DFT results

formula & space group & case & experiment & functional & remark & result \\
\hline
Cd$_2$OTe & I-42d & Vac$_{O}^{0}$, 32-atom cell, μ$_i$ = μ$_i$(pure element) & - & DFT (r2SCAN) & - & defect formation energy 3.1 eV \\
YPdTl & P31m & - & - & TM & - & electronic DOS in a window of about ±0.4 eV centered on the Fermi energy 0.629 states/eV per atom \\
Sr4IrAu & P4/mmm & - & - & DFT-PBEsol & - & lowest zone-center optical phonon frequency (negative if imaginary) 38.49 cm^-1 \\
zinc-blende ScN & F-43m & - & ScN (Fm-3m): Debye temperature = 721 K & DFT (LDA) & - & longitudinal sound speed in the polycrystalline material 7.891 km s⁻¹; polycrystalline shear wave velocity 3.600 km s⁻¹; θ$_D$^el 503.1 K \\
Tl2Se5 & C2/m & (010) surface, 12.3 Å film & - & hybrid DFT (HSE06) & - & ionization potential (IP) 4.8 eV \\
PtTaNbS4Se2 & Cm & - & - & r²SCAN+D3(BJ) & - & cell volume per atom 20 Å^3/atom \\
LaSeO3F & P21/m & (010) surface, 7.4 Å film & - & DFT (r2SCAN) & doubtful: the cells may differ in a second way, such as a distortion that only some of them made, so their differences needn't come from the stated change & calculated minimum direct band gap 4.884 eV \\
high-pressure clinoenstatite (MgSiO$_3$) & - & C$_{Si}$, on 1 of 8 sublattice sites & undoped MgSiO3 (enstatite, Pbca): band gap = 8.8 eV (300 K, normal-incidence specular reflectance) & hybrid DFT (HSE06) & - & calculated max. energy gap near E$_F$ 6.716 eV; calculated HOMO-LUMO gap 6.716 eV \\